First-principles data

- substitutional Zn at the Mo site 5.0 Å below the Si-terminated (112) surface of tetragonal MoSi2: RPBE on rescaled rev-vdW-DF2 geometries (remark: the same calculation in rev-vdW-DF2 missed its lab check on pure metals) substitution energy (Zn taken from solid Zn, Mo returned to solid Mo) 3.34 eV
- one In atom filling a single Si vacancy 0.3 Å beneath the Ni/Si-terminated (111) facet of NiSi, axes b < a < c: RPBE on rescaled rev-vdW-DF2 geometries (remark: the same calculation in rev-vdW-DF2 missed its lab check on pure metals) substitution energy (In taken from gaseous InH3 minus 3/2 H2, Si returned to solid Si) -1.70 eV, segregation energy (from the like site 4.9 Å deep, negative if this site is favored) -1.32 eV